| formula | functional | remark | result |
|---|---|---|---|
| Fd-3m Si(100) on R-3m CdCN2(01-12) | r2SCAN+rVV10 | - | work of separation (WoS) 1.37 J m-2; shortest interatomic distance across the interface 1.79 Å; dipole potential step across the interface 1.40 eV |
| MoS2(0001) [P63/mmc]/ZnSnF6(01-12) [R-3] stack | r2SCAN+rVV10 with HSE06 band edges | - | Ev(MoS2) - Ev(ZnSnF6) 5.95 eV; Ec(MoS2) - Ec(ZnSnF6) 1.07 eV |
| β-In0.5Al0.5GaO3/β-Ga1.5Al0.5O3 interface grown on β-Ga2O3(010) | a dielectric-dependent hybrid with spin–orbit coupling | this method failed a lab check: barrier for holes | Ev(β-In0.5Al0.5GaO3) - Ev(β-Ga1.5Al0.5O3) 0.158 eV |
| La(111) on CoSi2(111) (fluorite structure) | r2SCAN+rVV10 | - | equilibrium interfacial distance d0 1.99 Å |
| Mo(110)–orthorhombic perovskite-type CaZrO3(001) interface | r2SCAN+rVV10 with HSE06 band edges | - | Ec − EF at the interface 1.37 eV |
| K dissolved in Ag at 550 K | DFT-r2SCAN | - | intergranular segregation free energy -0.802 eV; E_seg,min -0.980 eV; change in crystal volume due to one solute atom 15.144 Å^3 |
| a-Al2O3/crystalline NbN interface, with 4.5 O/nm² at the interface | DFT-r2SCAN | a learned potential made the glass; this method failed its lab check | EWF 5.469 eV |
| I41/amd Mg2NF(001) on Im-3 IrP3(100) | r2SCAN+rVV10 | - | work of separation (WoS) 1.53 J m-2; shortest interatomic distance across the interface 1.71 Å; dipole potential step across the interface -2.72 eV |
| InGaO3(0001) [P63/mmc]/InSe(0001) [P63/mmc] interface | r2SCAN+rVV10 | - | work of separation (WoS) 0.29 J m-2; shortest interatomic distance across the interface 3.03 Å; dipole potential step across the interface 0.61 eV |
| monolayer SnO on Co(10-10) | r2SCAN+rVV10 | the sheet didn't stay whole | rigid work of separation 1.655 J m-2; monolayer–substrate separation 2.141 Å; contact work function 4.832 eV; vacuum level (VL) shift due to the added sheet -0.860 eV |
| LaNi2(100) [Fd-3m]/Nb5B6(010) [Cmmm] interface | r2SCAN+rVV10 | - | work of separation (WoS) 3.73 J m-2; shortest interatomic distance across the interface 2.13 Å; junction contact potential -1.05 eV |
| Nb2Se(100) [C2/m]/Nd2O3(0001) [P-3m1] interface | r2SCAN+rVV10 | - | shortest interatomic distance across the interface 2.04 Å; dipole potential step across the interface 1.19 eV |
| a-HfO2/crystalline NiW interface, with 2 O/nm² at the interface | DFT-r2SCAN | a learned potential made the glass; this method failed its lab check | EWF 4.379 eV |
| La5Si3/ZnO(0001) interface | DFT-r2SCAN | - | interface energy per unit area -4.06 J m-2 |
| R-3m Sr2NBr(10-14) on Cmce BaB2Se6(001) | r2SCAN+rVV10 with HSE06 band edges | - | Ev(Sr2NBr) - Ev(BaB2Se6) 1.20 eV; Ec(Sr2NBr) - Ec(BaB2Se6) 1.49 eV |
| LaAlO3(0001) [R-3c]/TiO2(101) [P42/mnm] stack | r2SCAN+rVV10 with HSE06 band edges | - | Ev(LaAlO3) - Ev(TiO2) -0.63 eV; Ec(LaAlO3) - Ec(TiO2) 1.24 eV |